DFT results

Within rVV10, Y2SSe2 (R-3m) is found to have an average volume per atom of 27.5 A^3/atom. Within DFT-r2SCAN, TaW2Nb (C2/m) is found to have a formation energy from the elements of -0.05 eV atom⁻¹. Cu2HgSnTeSe3 (Cm) was studied in DFT-HSE06, where its calculated E_g^dir equals 0.254 eV. Within PET-MAD-S 1.6 (machine-learned potential), BaScS2F (P4/mmm, #123) is found to have a frequency of the lowest Γ-point optical mode (negative values denote imaginary frequencies) of 75.06 cm-1, an average κ_L at 300 K of 4.858 W m-1 K-1, a 300 K lattice thermal conductivity (LTC) transverse to the c axis of 4.587 W m-1 K-1, a lattice thermal conductivity in the c direction at 300 K of 5.399 W m-1 K-1 and an average lattice thermal conductivity of the isotopically pure crystal at 300 K of 4.874 W m-1 K-1. Within DFT-PBEsol, Ba2LaTaO6 (R-3, #148) (-3% biaxial strain in the (0001) plane, other dimensions held) is found to have a strain energy of 31.53 meV per atom and a direction-averaged in-plane stress σ_ip (positive for tension) of -11.44 GPa. Ba3SSe2 (Immm) was studied in DFT-r2SCAN, where its crystal density equals 4.691 g/cm³, its average nearest-neighbor distance equals 3.262 Å, its a equals 4.644 Å, its unit cell dimension b equals 6.580 Å, its c-axis lattice parameter equals 13.95 Å and its mean bond length between the Ba site and its 6 nearest neighbours equals 3.287 Å. YNi4Si (Cmmm, #65) was studied in HISS, where its average volume per atom equals 13.2 A^3/atom. ordered In0.625Al0.375P (R3m, #160) was studied in DFT-PBEsol (remark: doubtful), where its low-frequency dielectric constant equals 12.5.